Simulation summary

| Formula | Symmetry | Case | Method | Remark | Result |
|---|---|---|---|---|---|
| In3Ti2 | P4/m | - | PET-OMat-S (machine-learned potential) | - | minimum optical phonon frequency ω_min at the Γ point (imaginary modes negative) 91.13 cm⁻¹ |
| Hf2VPt | P4/mmm | (110) surface, 4.6 Å film | optB86b-vdW | - | workfunction 4.12 eV |
| Rh2RuYC | P4/mmm | - | r2SCAN+D3(BJ)-ATM | doubtful: the average over energy may be far from the value at the Fermi level itself, and can even change the other way | DOS near EF (about ±0.4 eV) 0.524 states/eV per atom |
| Fe2Mn4GeSi | P-4m2 | - | DFT (PBEsol) | doubtful | magnetic moment 0.51 μ_B/atom |
| NbBi3O7 | C2221 | neutral point defect Bi_{Nb}, 44-atom cell, chemical potentials of the pure elements | DFT (PBEsol) | - | E_form 6.88 eV |
| Al3Ag4MgCa2 | P-4m2 | - | PET-OMat-S (machine-learned potential) | - | elastic stiffness coefficient c44 22.11 GPa; Poisson's ratio (Hill) 0.394 |
| Hf5Ti2C7 | C2/m | - | r2SCAN+D3(BJ)-ATM+SOC | - | DOS near EF (about ±0.4 eV) 0.130 states/eV per atom |
| PtNiCu3 | Imm2 | - | MACE-MPA-0 (machine-learned potential) | - | incompressibility 162 GPa |